formula & symmetry & method & harmonic average of the effective mass of holes over crystal directions [mₑ] \\
\hline
BeZn2SeTe2 & P3m1 & PBEsol+D3(BJ) & 0.240 \\